Calculated properties

Ge (Fd-3m, #227), under a constant hydrostatic pressure of 4 GPa, in shear on (111) along [11-2], other stresses relaxed, stress and strain counted from the hydrostatic state by r²SCAN → minimum Ge–Ge distance at maximum stress among atoms that are neighbors in the unstrained crystal 2.41 Å, maximum Ge-Ge distance at maximum stress among pairs that are neighbors at zero strain 2.46 Å